Compound  Symmetry  Functional  Result
AuZrHfC  R3m, rhombohedral  r2SCAN  electrons per atom (filled shells, Hf 5d) 2.9; band centre from the Fermi level (filled shells, Hf 5d) -3.10 eV; electrons per atom (filled shells, Zr 4d) 3.0; band centre from the Fermi level (filled shells, Zr 4d) -2.58 eV; electrons per atom (filled shells, Au 5d) 9.6; band centre from the Fermi level (filled shells, Au 5d) -4.83 eV
BaLiCsP2O7  P21/c, monoclinic  r2SCAN  formation energy -2.75 eV per atom